DFT results

bare TiN(100), ethanol adsorbed, 1.16 nm² cell by transition-state theory on rev-vdW-DF2//r2SCAN+rVV10 (remark: not checked against measurements) → activation energy for molecular desorption from the Arrhenius equation at 250 °C 0.67 eV, common logarithm of k$_{des}$ in s⁻¹ for the molecularly adsorbed species leaving intact at 150 °C 8.7, common logarithm of k$_{des}$ in s⁻¹ for the molecularly adsorbed species leaving intact at 250 °C 10.2, common logarithm of k$_{des}$ in s⁻¹ for the molecularly adsorbed species leaving intact at 350 °C 11.2, common logarithm of k$_{des}$ in s⁻¹ for the molecularly adsorbed species leaving intact at 450 °C 11.9
Ruddlesden-Popper Sr$_2$TiO$_4$ with 2 La_Sr + 2 Al_Ti in a supercell of 4 formula units, lowest arrangement found, stress-free, space group Pmma, the ideal Ruddlesden-Popper cell's axes a ≤ b by LDA (remark: not checked against measurements) → a 3.761 Å, lattice parameter b 3.761 Å, lattice parameter c 12.442 Å, V/f.u. 88.00 Å^3, mean metal–anion–metal bridging angle between octahedra 173.1 °, largest cell-angle deviation Δθ$_{max}$ from 90° 0.1 °
reaction Ru(cymene)(chd)* → Ru(cyclo[C(C(CH3)2)CHCHC(CH3)CHCH])(chd)* + H* on Ru(10-11), chd: 1,3-cyclohexadiene, cymene: p-cymene by r2SCAN+rVV10//rev-vdW-DF2 (remark: this method puts whole depositions too far uphill) → reaction energy at infinite separation of the adsorbed species -3.44 eV
alpha-Al2O3 in R-3c, interstitial N, in its lowest form at each charge by HSE06 (remark: the supercell may bias an open shell's anisotropy; not checked against measurements) → lowest principal elastic dipole moment at charge 0 (positive sign: defect expands the lattice) 10.5 eV, median of the three elastic dipole tensor eigenvalues for the defect with charge 0 (positive when the crystal tends to expand) 12.6 eV, largest eigenvalue of the defect force-dipole tensor at charge 0 (positive when the defect expands the lattice) 29.0 eV
gas-phase dissociative ionization e⁻ + HfCp2Cl → HfCp2⁺ + Cl + 2 e⁻ by ωB97M-V//ωB97X-D3(BJ) (remark: not checked against measurements) → thermodynamic threshold (T = 0 K) 10.74 eV
organosilicate glass (SiCOH) with one methyl group to three Si (modelled as Si30C10O55H30), one HCl molecule, at one cell's bottleneck, centred 1.31 Å from the nearest atom of the undisturbed glass, closest contact H to H 2.37 Å, at the transition state by r2SCAN+rVV10 (remark: the glass is a bond-switching model; what the saddle joins is unconfirmed; a lower path may be missing; the top is approximate, as no saddle converged) → net Bader charge on the molecule 0.01 e, bond length r of the molecule 1.284 Å, maximum displacement d$_{max}$ of any glass atom 1.47 Å, strain energy E$_{strain}$ of the host glass 0.67 eV
reaction Ir(acac)(CO)2(g) → Ir(s) + C2H4(g) + 1/2 C2H2(g) + 4 CO(g) + H2(g), acac: acetylacetonate by CCSD(T) with measured sublimation enthalpies → enthalpy change of the reaction at 298 K 4.11 eV
a-InGaZnO$_4$ (low density, 5.53 g/cc), O atom (bonded to 2 Ga and 1 Zn; 3.29 Å from the defect) at an O vacancy holding one H (charge -1; as H on metal; the missing O was bonded to 1 In, 1 Ga and 1 Zn; nearest metals Ga at 1.8 Å, Zn at 1.9 Å, In at 2.6 Å, Ga at 2.8 Å and Ga at 3.4 Å) by LAK on r2SCAN geometries (remark: such values missed their lab check; a learned potential made the glass; metals trap two of the electrons, and in HSE06 such forms are almost never as stable as charge +1) → nuclear quadrupole coupling constant C_Q of ¹⁷O -4.44 MHz
Ta(NH3)Cl3 adsorbed on N-terminated ε-TaN(10-11) by rev-vdW-DF2 → nearest surface N distance from adsorbate Ta 2.10 Å, shortest adsorbate-surface Ta-Ta bond length 2.60 Å, nearest surface Ta distance from adsorbate Cl 2.56 Å, longest Ta-Cl bond length in the adsorbate 2.73 Å, r(Ta–N) within the adsorbate 2.32 Å, longest N-H bond length in the adsorbate 1.03 Å
GaP, Au$_{\mathrm{Ga}}$ center, spin state with total moment 3 μB for defect charge +1 and 2 μB for defect charge 0 by HSE06 (remark: the spin is unsure; such barriers missed their lab check, and real ones can be far lower) → ΔE$_b$ for hole capture, q = 0 (classical, from potential energy curves along the configuration coordinate) 0.01 eV, nonradiative hole capture barrier in the Marcus approximation, charge state 0 before capture 0.01 eV
β-Ga$_2$O$_3$(010) slab with a fluorinated surface holding 11.6 F per nm², reaction Ga(acnac)2* + F* → Ga vacancy + GaF(acnac)2(g) (acnac = 4-iminopent-2-en-2-olate) at a top Ga atom (originally bonded to 3 F and 2 O), 1.37 nm² supercell by RPBE//r2SCAN+rVV10 (remark: not checked against measurements; a state may be metastable; the surface is metastable, as it has a lower form) → energy to desorb the etch product 1.08 eV
a-SiO$_2$ slab with 4.1 surface OH per nm², (cyclopentadienyl)tris(dimethylamido)hafnium adsorbed on a full inhibitor layer of butyl(dimethylamino)dimethylsilane (bound by SiMe2(nBu)(NMe2) + H* → SiC6H15* + C2H7N; 2.1 per nm²), less one molecule per cell,, surface cell area 1.45 nm² by rev-vdW-DF2//r2SCAN+rVV10 (remark: not checked against measurements; one patch of a glass that a learned potential made; the slab has a lower form) → adsorption energy of the intact molecule, negative when bound -0.95 eV
the gas-phase ion-pair formation e⁻ + AlF3 → AlF2⁺ + F⁻ + e⁻ by ωB97M-V//ωB97X-D3(BJ) (remark: not checked against measurements) → thermodynamic threshold (T = 0 K) 11.88 eV
amorphous oxide with a metal composition of In:Ga:Zn = 1:3:2, O vacancy holding one H (charge 0; as H on metal; the missing O was bonded to 2 Ga and 1 Zn; nearest metals Ga at 1.7 Å, Ga at 1.8 Å, Zn at 2.0 Å, Ga at 3.5 Å and Zn at 3.6 Å) by r2SCAN (remark: not checked against measurements; a learned potential made the glass; this form is never the stable one in HSE06) → In, Ga and H hyperfine-induced ESR width (SD of the full spectrum about its centre) 116.5 mT, RMS field spread σ$_B$ of the whole In, Ga and H EPR hyperfine pattern about its center of gravity (largest single-nucleus contribution excluded) 10.0 mT, normalized participation ratio of the spin density (~170-atom cell) 0.026
clean monoclinic ZrO$_2$($\bar{1}$11) slab, C atom (in C5HF6O2; bonded to 3 F and C; one of 2 alike) of reacted hexafluoroacetylacetone (enol) (split into C5HF6O2 (on Zr) and H (on O)), θ = 0.75 nm⁻² by PBEsol ΔSCF on r2SCAN+rVV10 geometries (remark: not checked against measurements; other products may be lower) → chemical shift of the carbon 1s binding energy relative to carbon bound to 3 F and C in Hhfac vapour, with its heavy neighbours 1.34, 1.34, 1.34 and 1.52 Å away -1.41 eV
Al$_2$Au in Fm$\bar{3}$m, V$_{\mathrm{Al}}$ center by r2SCAN (remark: this method missed its lab check on diffusion in compounds) → activation energy for migration 1.10 eV, activation energy for diffusion (formation + migration), stoichiometric crystal at 300 °C 2.66 eV